Within LDA, Rb7KH2Cl2Br4 (Cm) (remark: doubtful: it includes the strain energy of another functional's geometry) is found to have a mixing energy relative to K$_4$HClBr$_2$ and Rb$_4$HClBr$_2$ in the P2/m structure of 2.808 meV/atom.